PBEsol ΔSCF on HSE06 geometries predicts that a Si atom (bonded to 3 Si at 2.33 to 2.36 Å; 0.0 Å from the defect's centre; 1.1 Å into the Si from the interface) at a Si dangling bond (backed by three Si, a centre of the Pb family) (charge -1; 1.1 Å into the Si from the interface) in a stack of SiO2 on Si(001) (model 4) (remark: atoms' shifts narrowly missed their lab check; one small model of the interface; the frozen core made Si's shifts 12% too large in test molecules) has a change in the same atom's Si 2p binding energy on introducing the defect of -1.40 eV, a contribution of initial-state effects to the silicon 2p XPS shift compared with the same atom without the defect of -1.06 eV and a core-hole screening contribution to the Si 2p shift with respect to the same atom in the absence of the defect of -0.34 eV.